First-principles data

When ThTl₂Cl₆ [C2/c] is calculated with HSE06 with spin-orbit coupling, the HSE06 lowest direct band gap minus fundamental band gap, both including spin–orbit coupling is 0.08 eV.
When PdCu₂Cl₄ [P2₁/c] is calculated with HSE06 with spin-orbit coupling, the HSE06 lowest direct band gap minus fundamental band gap, both including spin–orbit coupling is 0.25 eV.
When Lu₃K₂CsO₆ [C2/m] is calculated with HSE06 with spin-orbit coupling, the HSE06 lowest direct band gap minus fundamental band gap, both including spin–orbit coupling is 0.18 eV.
When InNa₂Sb [Fm-3m] is calculated with HSE06 with spin-orbit coupling, the HSE06 lowest direct band gap minus fundamental band gap, both including spin–orbit coupling is 0.00 eV.
When GaAuTe₂ [Ibam] is calculated with HSE06 with spin-orbit coupling, the HSE06 lowest direct band gap minus fundamental band gap, both including spin–orbit coupling is 0.00 eV.
We ran HSE06 with spin-orbit coupling on TaLaO₄ [I4₁/a] and found that its HSE06 lowest direct band gap minus fundamental band gap, both including spin–orbit coupling is 0.19 eV.
We ran HSE06 with spin-orbit coupling on BiCs₃ [Fm-3m] and found that its HSE06 lowest direct band gap minus fundamental band gap, both including spin–orbit coupling is 0.44 eV.